DFT results

Hg1 K2 P2 Rb2 (space group R-3m, No. 166) by PBEsol (remark: doubtful) -> total (electronic + ionic) dielectric constant 8.8
Ag1 Gd1 Mg2 (space group I4/mmm, No. 139) by PBEsol -> cell length a 4.933 Å, lattice parameter c 7.021 Å, ρ 6.099 g/cm³, mean nearest-neighbour (NN) spacing 3.027 Å, shortest Gd–neighbor distance in the first coordination shell 3.027 Å, distance from gadolinium to the furthest atom in its first coordination sphere 3.027 Å
ordered W0.5Mo0.5Co3 (space group P-6m2, No. 187) by r²SCAN -> density of states within about 0.2 eV of the Fermi energy 0.615 states/eV per atom, spin polarization ratio near the Fermi energy 17.89 %, highest spin moment of any atom 0.801 μ_B
Co1 Ta1 (space group P4/nmm, No. 129) by optB88-vdW -> density of states within about 0.2 eV of the Fermi energy 1.220 states/eV per atom, Fermi-surface average of vF 2.678 10⁵ m/s